Computed values

Within optPBE-vdW, hexagonal Sc₄As₃Te (P6₃/mmc) (remark: doubtful: it includes the strain energy of another functional's geometry) is found to have a ΔEf of -1.40 eV per atom.
rhombohedral W₅Ta₂ (R3̄m) was studied in r2SCAN meta-GGA, where its ΔEf equals -0.10 eV per atom.